DFT results

compound	symmetry	method	result
Fr2KZnF6	Fm-3m	r2SCAN meta-GGA	mean Bader charge on francium atoms 0.94 e; mean Bader charge on potassium atoms 0.89 e; mean Bader charge on zinc atoms 1.70 e; mean Bader charge on fluorine atoms -0.74 e
LaBiOSe<sub>2</sub>	P4/nmm	r2SCAN+rVV10	mean Bader charge on lanthanum atoms 2.06 e; mean Bader charge on bismuth atoms 1.13 e; mean Bader charge on oxygen atoms -1.34 e; mean Bader charge on selenium atoms -0.92 e
Cd<sub>2</sub>Sn<sub>2</sub>Sb<sub>3</sub>P	C2	r2SCAN+rVV10	mean Bader charge on cadmium atoms 0.42 e; mean Bader charge on tin atoms 0.54 e; mean Bader charge on antimony atoms -0.37 e; mean Bader charge on phosphorus atoms -0.81 e
Ca<sub>7</sub>SeBr<sub>12</sub>	R-3	r2SCAN+rVV10	mean Bader charge on calcium atoms 1.55 e; mean Bader charge on selenium atoms -1.48 e; mean Bader charge on bromine atoms -0.78 e
YNi<sub>3</sub>Ga<sub>2</sub>	P6/mmm	r2SCAN meta-GGA	mean Bader charge on yttrium atoms 1.73 e; mean Bader charge on nickel atoms -0.55 e; mean Bader charge on gallium atoms -0.04 e
HfMnRh<sub>6</sub>	P4/mmm	r2SCAN meta-GGA	mean Bader charge on hafnium atoms 1.79 e; mean Bader charge on manganese atoms 0.92 e; mean Bader charge on rhodium atoms -0.45 e
Nb2Co3Si	P63/mmc	r2SCAN meta-GGA	mean Bader charge on niobium atoms 1.08 e; mean Bader charge on cobalt atoms -0.63 e; mean Bader charge on silicon atoms -0.25 e
YRhAl<sub>5</sub>	P4/mmm	r2SCAN meta-GGA	mean Bader charge on yttrium atoms 1.32 e; mean Bader charge on rhodium atoms -4.43 e; mean Bader charge on aluminum atoms 0.62 e
Na<sub>3</sub>Cd<sub>2</sub>RuO<sub>6</sub>	C2/m	r2SCAN meta-GGA	mean Bader charge on sodium atoms 0.87 e; mean Bader charge on cadmium atoms 1.25 e; mean Bader charge on ruthenium atoms 2.10 e; mean Bader charge on oxygen atoms -1.20 e
Sc<sub>7</sub>Al	Fm-3m	r2SCAN meta-GGA	mean Bader charge on aluminum atoms -2.44 e
Au<sub>8</sub>Zn<sub>2</sub>Al<sub>3</sub>	Cmmm	r2SCAN meta-GGA	mean Bader charge on gold atoms -0.90 e; mean Bader charge on zinc atoms 0.58 e; mean Bader charge on aluminum atoms 2.01 e
Y<sub>6</sub>AuZn<sub>2</sub>	Immm	r2SCAN meta-GGA	mean Bader charge on yttrium atoms 1.10 e; mean Bader charge on gold atoms -2.89 e; mean Bader charge on zinc atoms -1.85 e
Na<sub>2</sub>YTiS<sub>4</sub>	P2/m	r2SCAN meta-GGA	mean Bader charge on sodium atoms 0.86 e; mean Bader charge on yttrium atoms 2.01 e; mean Bader charge on titanium atoms 1.74 e; mean Bader charge on sulfur atoms -1.37 e
LiCo<sub>5</sub>S<sub>8</sub>	F-43m	r2SCAN meta-GGA	mean Bader charge on lithium atoms 0.86 e; mean Bader charge on cobalt atoms 0.81 e; mean Bader charge on sulfur atoms -0.62 e
SrMnSn	P4/nmm	r2SCAN meta-GGA	mean Bader charge on strontium atoms 1.34 e; mean Bader charge on manganese atoms 0.34 e; mean Bader charge on tin atoms -1.68 e
Li2Mn2Cl7	C2/m	r2SCAN+U+rVV10	mean Bader charge on lithium atoms 0.92 e; mean Bader charge on manganese atoms 1.52 e; mean Bader charge on chlorine atoms -0.70 e